First-principles data

With r2SCAN+rVV10, we obtain for monoclinic HfO2 (P21/c) (εxx = εyy = +2% referred to the polar phase's (011) plane, this phase's own lowest-energy orientation) a mean Born effective charge of Hf of 5.17 e and a mean Born effective charge of O of -2.58 e.